First-principles data

crystal	space group	method	1/τ_POP (holes, pure crystal, 600 K) [per ps]
Bi4SnTe7	P-3m1	AMSET without the carriers' screening of phonons (r2SCAN's bands fitted to HSE06's, with spin-orbit coupling)	75.1